{"compound": "bixbyite In2O3", "system": "indium vacancy neighboring a nitrogen atom occupying an oxygen lattice site (V_{In}–N_{O}), charge +1, spin 1/2, on the In site with 6 O at a mean 2.19 Å, about C1 symmetry, nucleus: In with 6 O at 2.12 to 2.30 Å, 3.04 Å from the atom with the most spin", "method": "r²SCAN on HSE06 geometries", "remark": "this charge is never the stable one", "indium-115 quadrupole coupling constant eQV_zz/h [MHz]": 182, "spin density integrated over the atom's Voronoi cell [electrons]": 0.009}
{"compound": "InGaZnO4", "space_group": "#10", "system": "tungsten atom occupying an indium lattice site neighboring a magnesium atom occupying a zinc lattice site (W_{In}–Mg_{Zn}), Ga and Zn ordered in rows, charge +2, spin 1/2, on the In site with 6 O at a mean 2.19 Å, about C1 symmetry, nucleus: In with 6 O at 2.13 to 2.31 Å, 3.33 Å from the atom with the most spin", "method": "HSE06", "remark": "sensitive to the k-mesh", "indium-115 quadrupole coupling constant eQV_zz/h [MHz]": 155, "asymmetry parameter η": 0.77, "spin density integrated over the atom's Voronoi cell [electrons]": 0.002, "s-projected spin magnetization within the atom's PAW sphere [electrons]": 0.001}